DFT results

When the (0001) surface plane of trigonal Hf₂CCl₂ [P3̄m1] is calculated with r2SCAN+D4, the surface energy is 0.10 J/m².
When the (0001) surface plane of trigonal La₂WO₆ [P31c] is calculated with r²SCAN (remark: perhaps lowered by a distortion), the surface energy is 1.96 J/m².
We ran r²SCAN on the (022̄1) surface plane of rhombohedral BaSr₃In₆Ga₂Ge₁₅ [R3] (remark: may be polar) and found that its surface energy is 0.71 J/m².
We ran r2SCAN+rVV10 on the (110) surface plane of tetragonal NaAlTe₂ [I4/mcm] (remark: may be polar) and found that its surface energy is 0.79 J/m².